First-principles data

YPt2Zn4 (P42/mnm) / r2SCAN meta-GGA / ΔEf -0.7 eV/atom
Mg2In2Se5 (P-3m1, no. 164) / r2SCAN meta-GGA / ΔEf -1.0 eV/atom
Sm2InTe (Cmcm) / r2SCAN meta-GGA / ΔEf -1.2 eV/atom
Ba2Mo3O10 (C2/m, no. 12) / r²SCAN+U / ΔEf -2.5 eV/atom
Li2ZnGeO4 (Pc) / r²SCAN+rVV10 / ΔEf -2.1 eV/atom
Hf4N (Pm-3m) / r2SCAN meta-GGA / ΔEf -0.8 eV/atom
CdPb7 (Fm-3m) / r2SCAN meta-GGA / ΔEf 0.0 eV/atom
ZrTaN2 (P4/mmm, no. 123) / r2SCAN meta-GGA / ΔEf -1.4 eV/atom
Mg2Si2As3P (C2) / HSE06 hybrid DFT / ΔEf -0.4 eV/atom
Li4Ta3NbO12 (R3) / r²SCANh / ΔEf -2.9 eV/atom
Ba3Ga2As4 (Pnma) / HSEsol / ΔEf -1.0 eV/atom
V8Ru (R-3, no. 148) / r2SCAN meta-GGA / ΔEf -0.2 eV/atom
Ge2Te3 (R-3, no. 148) / HSE06+D3 / ΔEf 0.0 eV/atom
Ti2Mn (Fd-3m, no. 227) / r2SCAN meta-GGA / ΔEf -0.1 eV/atom
Li2MnGeO4 (Pmn21, no. 31) / r²SCAN+U / ΔEf -2.2 eV/atom
ScMgGa2 (P4/mmm, no. 123) / r2SCAN meta-GGA / ΔEf -0.4 eV/atom